Calculated properties

Within r2SCAN, C-site Ti (Ti_{C}) in 3C-SiC [F-43m] (remark: the spin is unsure) is found to have a number of unpaired electrons in the +3 charge state of 1, a number of unpaired electrons in the +2 charge state of 0.0 and a m_loc(Ti), q = +3, PAW-sphere projection of 0.42 μB.